First-principles data

TaW2Ga in P4/mmm, tetragonal, keeping the TaV2Ga lattice
functional: hybrid DFT (HSE06)
computed energy band gap: 0.0 eV

In2Al2NSb3 in R3m, rhombohedral
functional: DFT (r2SCAN)
computed energy band gap: 0.0 eV

SrPdAuGe2 in F222, orthorhombic
functional: GAM
computed energy band gap: 0.0 eV

PbSi5 in C2/m, monoclinic, +1.2% (001) biaxial strain
functional: B3PW91
computed energy band gap: 1.0 eV

AgPN2 in I-42d, tetragonal
functional: hybrid DFT (HSE06)
computed energy band gap: 3.4 eV

NiSn in Pm-3m, cubic
functional: hybrid DFT (HSE06)
computed energy band gap: 0.0 eV

InGaB2N4 in I-42m, +0.8% biaxial strain in the (110) plane
functional: r2SCAN+rVV10
computed energy band gap: 2.2 eV

Hf2N2O in I4/mmm, tetragonal
functional: rSCAN
computed energy band gap: 2.3 eV